DFT results

DFT-PBEsol predicts that cubic CoNiSi [F-43m, no. 216] has a lattice constant a of 5.299 Å.
DFT-PBE predicts that the tetragonal KFe2As2 (101) surface [I4/mmm, no. 139] (7.2 Å film) has a surface energy of 0.82 J/m2.
DFT-PBEsol gives a nitrogen dopant on an oxygen site (N_O) (next to 1 Cd, 3 Mg and 2 Zn) in monoclinic Mg2CdZnO4 [C2/m, no. 12] (12.5% N) (remark: doubtful) a calculated widest gap near the Fermi level of 1.226 eV.
DFT-r2SCAN predicts that neutral rhodium on the sodium site (Rh_Na) in monoclinic Na2LiRh3O6 [C2/m, no. 12] (36-atom cell, from the pure elements) has a formation energy of 4.76 eV.